Simulation summary

At the r2SCAN+U level, La₈Cu₇MnO₂₄ [Pm3̄m, cubic] shows a largest atomic moment of 2.71 μB, a magnetisation of 0.05 T, a size of the spin polarisation at Fermi level of 94 % and a lead of parallel spins over the best other order of -10 meV per magnetic atom.